Formula & Space group & Method & Formation energy [eV/atom] \\
\hline
tetragonal Sc2OsSn & P4/mmm, #123 & DFT (r2SCAN) & -0.6 \\